Q: What does GGA-PBEsol give for the band of the bend of OH bonded to Si (mixed with the Si-O stretch of OH bonded to Si; the lower in wavenumber of 2 such; one mode per cell) at the reacting site before the step O-HfCl3* + NH3 → O-HfCl2(NH2)* + HCl (earlier: HfCl4 binds at O-H and loses Cl as HCl) on alpha-cristobalite SiO₂ (101) surface carrying 4.9 × 10¹⁴ single silanols/cm² (1.6 nm² cell) (remark: not checked against measurements)?
A: The IR intensity per cell with the field normal to the surface is 85 km/mol.

Q: What does GGA-PBEsol give for the band of the antisymmetric deformation of CH3 bonded to Si (6 modes per cell) at the reacting site after the step O-H* + SiMe3(NMe2) → O-SiMe3* + HNMe2 on silicon (100)-(2×1) surface with one OH group and one hydrogen atom per dimer and the groups lined up on one side of the row (1.2 nm² cell) (remark: not checked against measurements; the product may have lower forms)?
A: The IR intensity per cell with the field normal to the surface is 7.3 km/mol.